| Crystal | Symmetry | Case | Method | E_form [eV per atom] | experimental value |
|---|---|---|---|---|---|
| ZrTaN3 | Pnma, orthorhombic | - | DFT-HSE06 | -1.34 | - |
| Li2HfO3 (lithium metahafnate) | C2/m, monoclinic | - | r²SCAN+rVV10 | -3.06 | Li2HfO3 (monoclinic, C2/c): formation enthalpy = -1774 kJ/mol (298 K) |
| BaPd2In | Pmmn | - | DFT-r2SCAN | -0.70 | - |
| K2MoF5 | P2_12_12_1, orthorhombic | - | r²SCAN+U | -2.98 | - |
| Ag2HgSiSe4 | Pmn21 | - | DFT-r2SCAN | -0.33 | - |
| Ba3CaP2Br2 | Cm | - | DFT-r2SCAN | -1.81 | - |
| La24LuGa7O48 | Cm | - | r²SCANh | -3.41 | - |
| Mg3Te2Se | Cc, monoclinic | - | HSEsol | -1.14 | - |
| BaMg2O3 | Cmc2_1, orthorhombic | non-spin-polarized | DFT-r2SCAN | -2.78 | - |
| La2IrPd3Ge4 | P-4m2, tetragonal | - | DFT-r2SCAN | -0.85 | - |
| ZnCrP2O7 | P-1, triclinic | - | r²SCAN+U | -2.31 | - |
| Mg3V2O8 (magnesium orthovanadate) | Cmce, orthorhombic | - | r²SCAN+rVV10 | -2.88 | - |
| MgAg6Al | P4/mmm, tetragonal | - | DFT-r2SCAN | -0.08 | - |
| double perovskite La2NiOsO6 | - | - | DFT-r2SCAN | -2.46 | - |
| Sc3GaO6 | R-3, rhombohedral | - | DFT-r2SCAN | -3.40 | - |
| UFe3B2 | P6/mmm | - | DFT-r2SCAN | -0.24 | - |
| RuIr4 | I4/m, tetragonal | - | DFT-r2SCAN | -0.03 | - |
| Zn6VO4(PO4)3 | P1 | - | DFT-HSE06 | -2.07 | - |
| IrSbSe4 | C2/m, monoclinic | - | r²SCAN+rVV10 | -0.36 | - |
| Ba3Ag4Cd4 | Immm | - | DFT-r2SCAN | -0.29 | - |
| Y3Fe2Si3 | Cmcm, orthorhombic | - | DFT-r2SCAN | -0.64 | - |
| NiZnGa4 | I4/mcm | - | r²SCAN+rVV10 | -0.16 | - |
| Ga16RhSn7O32 | Cm, monoclinic | - | DFT-r2SCAN | -1.76 | - |
| huntite-type yttrium gallium borate | - | - | DFT-r2SCAN | -2.60 | - |